DFT results

crystal	symmetry	system	functional	density of states within about 0.4 eV of the Fermi level [states/eV per atom]
orthorhombic Zr3TaSi8	C222, No. 21	-	MS2	0.242
trigonal Sn3Si3C4Ge2	P3m1, No. 156	-	DFT-LDA	0.139
Mg10AlAs	Amm2	+2.4% uniaxial strain along [010], other dimensions held	MS2	0.371
orthorhombic LiAlTaP3	Ama2, No. 40	+4.5% shear strain between [001] and [010]	r2SCAN meta-GGA	0.260